Within r2SCAN, a PrCoSi(0 0 1) slab (space group P4/nmm) is found to have an E_surf of 0.5 J/m2.

Within r2SCAN+rVV10, the (310) surface of cubic CsSnCl3 (space group Pm-3m) is found to have an E_surf of 0.2 J/m2.

Within r2SCAN, a PdAg4Au7(1 -2 1) slab (space group P-1) is found to have an E_surf of 0.9 J/m2.

Within r2SCAN, a Fe7Ir(1 0 0) slab (space group Im-3m) is found to have an E_surf of 2.6 J/m2.

Within r2SCAN, a Sr2Ru3O8(1 0 0) slab (space group C2/m) is found to have an E_surf of 0.9 J/m2.

a LaNi4Ga(10-11) slab (space group P-6m2) (no spin) was studied in r2SCAN, where its E_surf equals 1.7 J/m2.

a TiCu2P(0 0 1) slab (space group I4_1/amd) was studied in r2SCAN, where its E_surf equals 1.4 J/m2.

Within r2SCAN, a CoMnN2(11-26) slab (space group R-3m) is found to have an E_surf of 1.8 J/m2.

Within r2SCAN, the (110) surface of BeGeP2 (space group I-42d) is found to have an E_surf of 1.1 J/m2.

a ThHg2Sn(1 1 4) slab (space group I4/mmm) was studied in r2SCAN, where its E_surf equals 0.7 J/m2.

a ZrMnAl(1 1 1) slab (space group Amm2) was studied in r2SCAN, where its E_surf equals 1.9 J/m2.

a MgCoGa(1 0 0) slab (space group P4_122) was studied in r2SCAN, where its E_surf equals 1.2 J/m2.

Within r2SCAN, an Y3Ni3Ga8(2 0 -1) slab (space group Cm) (no spin) is found to have an E_surf of 1.3 J/m2.

Within r2SCAN, a MgMnTe2(1 0 0) slab (space group P-4m2) is found to have an E_surf of 0.4 J/m2.

a Rb2TeSe4(2 2 -1) slab (space group C2/m) was studied in r2SCAN+rVV10, where its E_surf equals 0.3 J/m2.

a LiTl2GaF6(1 1 0) slab (space group Fm-3m) was studied in r2SCAN, where its E_surf equals 0.3 J/m2.

Within r2SCAN, a PmCu(1 5 0) slab (space group Cmcm) is found to have an E_surf of 1.1 J/m2.

Within r2SCAN, a Zr5HgPb3(11-20) slab (space group P6_3/mcm) is found to have an E_surf of 1.4 J/m2.

Within r2SCAN, a Hf2NiGa3(2 0 -1) slab (space group Cm) (no spin) is found to have an E_surf of 1.7 J/m2.

a Pt9In2Bi(0 0 1) slab (space group P4/mmm) was studied in r2SCAN, where its E_surf equals 1.2 J/m2.

The (010) surface of La3SiN (space group Pnma) was studied in r2SCAN, where its E_surf equals 0.8 J/m2.

Within r2SCAN, a NbAs(1 1 2) slab (space group I4_1md) is found to have an E_surf of 1.9 J/m2.

a Ti15VO24(0 1 1) slab (space group P1) was studied in r2SCAN, where its E_surf equals 1.3 J/m2.

Within r2SCAN, a MnFe3Al(0 1 1) slab (space group P2_1/c) is found to have an E_surf of 1.9 J/m2.